Formula; Space group; Functional; Density of electronic states g(E) within roughly 0.2 eV on either side of the Fermi level [states/eV per atom]
trigonal C2 Ca2 Ni1; P-3m1, No. 164; DFT-HSE06; 0.402